amorphous phase of InGaZnO4, reaction In-O + H2 → In-H + H-O of one molecule with one In-O bond, at one typical 2.26 Å bond of the attacked InO6 unit, leaving-group O attached to 2 Zn and 2 In, its other bonds at 90°, 99° and 132° to this one by rev-vdW-DF2 on r²SCAN+rVV10 geometries (remark: not checked against measurements; a learned potential made the glass; the search is unsure in glasses with a metal) => insertion energy of the intact molecule from the gas phase to a site beside the bond in the empty glass 0.95 eV
BPSG oxide with atomic ratios B/Si = 3/14 and P/Si = 2/14 (simulation cell Si28B6P4O75), reaction P=O + H2 → P(H)-OH of one molecule with one P=O bond, site: 1.45 Å P=O bond selected for low product energy, P coordinated by 4 O, the double-bond O by 1 P by rev-vdW-DF2 on r²SCAN+rVV10 geometries (remark: not checked against measurements; the glass is a bond-switching model) => insertion energy of the intact molecule from the gas phase to a site beside the bond in the empty glass 0.41 eV
amorphous As2Se3, reaction As-Se + NH3 → As-NH2 + H-Se of one molecule with one As-Se bond, at one 2.46 Å bond picked for a low transition state, with the attacked As bonded to 3 Se, and the leaving Se to 2 As at an angle of 91° to the bond by PBE0-D3(BJ) on r²SCAN+rVV10 geometries (remark: not checked against measurements; a learned potential made the glass) => insertion energy of the intact molecule from the gas phase to a site beside the bond in the empty glass -0.36 eV